First-principles data

r²SCAN gives Co2AlSi2 [P-3m1] a net magnetic moment μ of 0.00 Bohr magnetons per atom.